Simulation summary

We ran RPBE//rev-vdW-DF2 on the surface dissociation step Ti(NH2)I2* + * → Ti(NH2)I* + I* on N/Ti-terminated TiN(100) and found that its activation energy from the adsorbed reactant is 0.57 eV.
We ran rev-vdW-DF2 on the elementary step NH3* + * → NH2* + H* on Ru(0001) (remark: this method missed its lab check) and found that its activation energy from the adsorbed reactant is 1.21 eV and its transition-state energy referenced to the vapor-phase reactant is 0.03 eV.
When breakdown of CNH2 already adsorbed on Hf/N-terminated HfN(100) into NH2* and adsorbed C is calculated with rev-vdW-DF2 (remark: this method missed its lab check; the program warned about an electronic state), the activation energy from the adsorbed reactant is 0.53 eV.
When the reaction OSiO* → SiO* + O* on Mo(110) is calculated with r2SCAN+rVV10//rev-vdW-DF2 (remark: the same calculation in rev-vdW-DF2 missed its lab check), the activation energy from the adsorbed reactant is 0.20 eV.
We ran RPBE//rev-vdW-DF2 on AlCp(CH3CH(CH2)CH3)2(ad) → Al(CH3CH(CH2)CH3)2(ad) + Cp(ad) on Al3Sc(111) (Al/Sc-terminated) (remark: the reactant is unbound in this method, so this means little) and found that its activation energy from the adsorbed reactant is 0.02 eV.
When CH4* → CH3* + H* on Rh(111) precovered with 4.0 CH/nm² (slab area 1.01 × 10⁻¹⁴ cm² per cell) is calculated with rev-vdW-DF2 (remark: this method missed its lab check on clean surfaces' barriers), the activation energy from the adsorbed reactant is 0.64 eV, the Ea of the reverse step, with the products adsorbed apart as the reference is 0.52 eV, the transition-state energy referenced to the vapor-phase reactant is 0.47 eV and the transition-state destabilisation relative to the clean surface, both energies referenced to the gas (positive = less stable) is -0.01 eV.
When the dissociation of SiCl2I2* into SiCl2I* and I* on the Si-terminated TiSi(210) surface (lattice parameters b < c < a) is calculated with rev-vdW-DF2 (remark: this method missed its lab check; an adsorbate has partly split; the barrier may be too low, as DFT didn't follow the whole path; it probably has a faster way to split), the activation energy from the adsorbed reactant is 0.05 eV.
We ran r2SCAN+rVV10//rev-vdW-DF2 on the reaction Al(CH3CH(CH3)O)(CH3)* → Al(CH3CH(CH3)O)* + CH3* on Al-terminated γ-TiAl(110) (remark: the same calculation in rev-vdW-DF2 missed its lab check; the slab's lower magnetic state isn't used; the top lies below the separated reactants or products) and found that its activation energy from the adsorbed reactant is 0.97 eV.
When the reaction Ni(tmeda)Cl2* → Ni(tmeda)Cl* + Cl* on Ni-terminated δ-Ni2Si(100) (axes b < a < c) (tmeda: tetramethylethylenediamine) is calculated with RPBE//rev-vdW-DF2 (remark: may be bound too weakly, as this method favours another spin), the activation energy from the adsorbed reactant is 0.26 eV and the transition-state energy referenced to the vapor-phase reactant is -0.62 eV.
We ran RPBE//rev-vdW-DF2 on SiFN(CH3)2(a) → N(CH3)2(a) + SiF(a) at the Si-terminated NiSi2(111) surface and found that its activation energy from the adsorbed reactant is 0.37 eV.
When cleavage of hydrogen from surface-bound CH2OH, with HCHO and H both staying adsorbed, on Mo3Si(110) terminated by silicon is calculated with RPBE//rev-vdW-DF2, the activation energy from the adsorbed reactant is 0.85 eV.
We ran rev-vdW-DF2 on the decomposition of *COH to *OH and *C over CsCl-type RuSi(110) with mixed Ru/Si termination (remark: this method missed its lab check; the surface itself rearranges) and found that its activation energy from the adsorbed reactant is 1.09 eV.
When Mo(NH3)Br2* dissociation to Mo(NH2)Br2* and H* on the Mo/N termination of β-Mo2N(001) is calculated with RPBE//rev-vdW-DF2 (remark: the barrier may be too low, as DFT didn't follow the whole path), the activation energy from the adsorbed reactant is 1.15 eV.
When the dissociation of adsorbed NH3 into adsorbed NH2 and H on Ir(111) at an EtCp precoverage of 1.9 nm⁻² (slab area 1.61 × 10⁻¹⁴ cm² per cell) is calculated with rev-vdW-DF2 (remark: this method missed its lab check on clean surfaces' barriers), the activation energy from the adsorbed reactant is 1.21 eV and the Ea of the reverse step, with the products adsorbed apart as the reference is 0.83 eV.
We ran optB88-vdW//rev-vdW-DF2 on the reaction Si(CH3)2* → SiCH3* + CH3* on Al-terminated θ-CuAl2(001) (remark: the same calculation in rev-vdW-DF2 missed its lab check) and found that its activation energy from the adsorbed reactant is 1.00 eV.
We ran optB88-vdW//rev-vdW-DF2 on CH3NH2* dissociation to CH3NH* + H* over ε-TaN(10-11) with N termination (remark: the same calculation in rev-vdW-DF2 missed its lab check) and found that its activation energy from the adsorbed reactant is 0.86 eV and its transition-state energy referenced to the vapor-phase reactant is -1.08 eV.